{"compound": "Si DB backed by three O atoms near the Si0.75Ge0.25(110)/SiO2 interface, Si0.75Ge0.25 strained to Si", "system": "4.3 Å into the amorphous SiO2 from interface 2, total charge 0, reaction: Si• + HF → Si-F + H", "method": "HISS", "remark": "one path at one site in one model; not checked against measurements", "energy of the initial state relative to the neutral dangling bond alone and HF in the gas [eV]": 0.04, "energy of the transition state relative to the neutral dangling bond alone and HF in the gas [eV]": 0.92, "energy of the final state relative to the neutral dangling bond alone and HF in the gas [eV]": -1.02, "reaction energy from separated reactants to separated products [eV]": -1.12}
{"compound": "•Si≡(Ge,O,Si) dangling bond near the interface of the HfO2/SiO2/Si0.5Ge0.5(001) stack with the Si0.5Ge0.5 strained to Si", "system": "0.7 Å into the Si0.5Ge0.5 from interface 1, the upper (001) face of Si0.5Ge0.5 against SiO2, total charge 0, reaction: Si• + HF → Si-F + H", "method": "HISS", "remark": "one path at one site in one model; the released atom ends up bonded, not free; an end point may not be fully relaxed; not checked against measurements", "energy of the initial state relative to the neutral dangling bond alone and HF in the gas [eV]": -0.05, "energy of the transition state relative to the neutral dangling bond alone and HF in the gas [eV]": 1.17, "energy of the final state relative to the neutral dangling bond alone and HF in the gas [eV]": -0.73, "reaction energy from separated reactants to separated products [eV]": -0.16}
{"compound": "a Si dangling bond (backed by two O and one Ge) near the interface of SiO2 on Ge(001)", "system": "1.1 Å into the amorphous SiO2 from interface 2, total charge 0, reaction: Si• + HF → Si-F + H", "method": "RPBE", "remark": "one path at one site in one model; the released atom ends up bonded, not free; not checked against measurements", "energy of the initial state relative to the neutral dangling bond alone and HF in the gas [eV]": 0.06, "energy of the transition state relative to the neutral dangling bond alone and HF in the gas [eV]": 0.10, "reaction energy from separated reactants to separated products [eV]": -0.11}
{"compound": "a Ge dangling bond (backed by two Si and one Ge) near the interface of SiO2 on relaxed Si0.25Ge0.75(001)", "system": "1.4 Å into the Si0.25Ge0.75 from interface 1, total charge 0, reaction: Ge• + HF → Ge-F + H", "method": "r2SCAN+rVV10", "remark": "one path at one site in one model; the released atom ends up bonded, not free; not checked against measurements", "energy of the initial state relative to the neutral dangling bond alone and HF in the gas [eV]": -0.45, "energy of the transition state relative to the neutral dangling bond alone and HF in the gas [eV]": 1.19, "energy of the final state relative to the neutral dangling bond alone and HF in the gas [eV]": -0.13, "reaction energy from separated reactants to separated products [eV]": 1.17}